Task: estimate the r2SCAN+rVV10 result for Li2H4TeO6 (space group C2/m).
Answer: mass density 3.75 g/cc, E_hull (compound itself excluded from the hull) -8 meV atom⁻¹ and E_coh per atom 3.91 eV atom⁻¹

Task: estimate the DFT-r2SCAN result for ZrNiAs (space group Pnma).
Answer: mass density 8.13 g/cc, E_hull (compound itself excluded from the hull) 2 meV atom⁻¹, E_coh per atom 5.36 eV atom⁻¹ and DOS(E_F) 0.44 per eV per atom

Q: What does r2SCAN+rVV10 give for Cs2Pd3RhTe6 (space group R-3m)?
A: The mass density is 6.25 g/cc, the E_hull (compound itself excluded from the hull) is 63 meV atom⁻¹, the E_coh per atom is 3.60 eV atom⁻¹ and the DOS(E_F) is 0.35 per eV per atom.

Task: estimate the DFT-r2SCAN result for Hf3N2 (space group Immm).
Answer: mass density 13.43 g/cc, E_hull (compound itself excluded from the hull) 73 meV atom⁻¹, E_coh per atom 7.27 eV atom⁻¹ and DOS(E_F) 0.42 per eV per atom

Q: What does DFT-r2SCAN give for LiBiO3 (space group Pccn)?
A: The mass density is 7.46 g/cc, the E_hull (compound itself excluded from the hull) is -6 meV atom⁻¹ and the E_coh per atom is 3.82 eV atom⁻¹.

Task: estimate the DFT-HSE06 result for MgNi7Ti4O16 (space group R-3m).
Answer: mass density 5.06 g/cc and E_hull (compound itself excluded from the hull) 0 meV atom⁻¹

Q: What does r2SCAN0 give for Ca15CuO16 (space group C2/m)?
A: The mass density is 3.57 g/cc and the E_hull (compound itself excluded from the hull) is 30 meV atom⁻¹.

Experiment gives SnS2 (P-3m1) a cohesive energy of 3.49 eV per atom (heats of formation). Experiment gives SnS2 (berndtite (beta), P-3m1) a density of 4.46 g/cm³.
Q: What does r2SCAN+rVV10 give for SnS2 (space group Pnma)?
A: The mass density is 4.46 g/cc, the E_hull (compound itself excluded from the hull) is 69 meV atom⁻¹ and the E_coh per atom is 3.66 eV atom⁻¹.